First-principles data

## Ba₂O₆PbSn in P4/mmm
PBEsol results
lattice constant a: 4.201 Å
lattice constant c: 8.411 Å
density: 7.794 g/cm³
mean distance to the nearest neighbour: 2.248 Å